Calculated properties

VFe5Al2 in I4/mmm / DFT-r2SCAN / resistivity times mean free path along worst axis: 14.2 ×10⁻¹⁶ Ω m² / spin polarisation of current: 48 %
Sr2PdAuAl4 in Amm2 / DFT-r2SCAN / reflectance (450 nm): 46 % / reflectance (550 nm): 43 % / reflectance (633 nm): 51 % / reflectance (650 nm): 53 %
tetragonal LaCr₂Si₂C in P4/mmm / DFT-r2SCAN / volume: 15.0 Å³/atom
monoclinic AgHgGe₂O₆ in C2/c / DFT-r2SCAN / sizes of spin moments (with spin-orbit coupling, Ag): 0.43 μB
rhombohedral Sr₂AuP in R3m / r2SCAN+rVV10 shifted to the HSE06 gap / computed onset above band gap: 0.16 eV / onset of direct absorption at 10 per μm: 1.59 eV / direct absorption at 589 nm: 14 per μm / efficiency of an ideal solar cell 0.5 μm thick by direct absorption: 24.1 %
tetragonal ScPt₉Sb₂ in P4/mmm / DFT-r2SCAN / mean Bader basin volume (Sc): 9.2 Å³ / mean Bader basin volume (Pt): 17.4 Å³ / mean Bader basin volume (Sb): 15.1 Å³
monoclinic Sr₂ZnNpO₆ in C2/m / DFT-r2SCAN / electron mass (at 5° from [10−1]): 14 m_e / electron mass (at 25° from the normal to the ab plane): 23 m_e / electron mass (along b): 27 m_e
tetragonal ZrTaVO₆ in P4₂nm / r2SCAN+U / mean Bader basin volume (Zr): 10.0 Å³ / mean Bader basin volume (Ta): 9.0 Å³ / mean Bader basin volume (V): 8.1 Å³ / mean Bader basin volume (O): 13.0 Å³